| crystal | symmetry | functional | result | experiment |
|---|---|---|---|---|
| Ru2B3 | P63/mmc | DFT-PBE | crystal density 8.25 g cm⁻³; signed distance to the hull of all other phases (positive above) -28 meV per atom; cohesive energy Ec 6.78 eV per atom; N(EF) 0.20 per eV per atom | density = 8.32 g/cm³ (hexagonal, theoretical density) |
| Sc3RhPt2Sn3 | P-62m | DFT-r2SCAN | atomic volume 19.1 A^3/atom | - |
| Ag1 Be1 P5 Si3 | P1, #1 | HSEsol | atomic volume 17.8 A^3/atom | - |
| HgSe | Pnma | DFT-HSE06 | calculated band gap 1.60 eV | HgSe (F-43m): band gap = 0.0 eV (zero-gap material) |